{"formula": "rhombohedral Sc4PtCu2Ga", "sg": "R-3m", "xc": "HSE06", "electronic density of states near the Fermi level (within about 0.2 eV) [states/eV per atom]": 0.531}